Q: What does r²SCAN molecular dynamics give for one impact of a neutral 15 eV He atom on uncovered W(100) substrate (incident along the normal, on a line that passes 0.70 Å from W at the top and 1.64 Å from W 1.5 Å below the top, slab at 0 K) (remark: one trajectory, not a mean)?
A: The largest depth attained by He along the inward normal from the uppermost host atom (negative above it) is -0.77 angstrom, the closest approach d_min of the incident particle to any W atom is 1.18 angstrom and the largest kinetic energy acquired by a recoiling W atom of the target is 0.58 eV.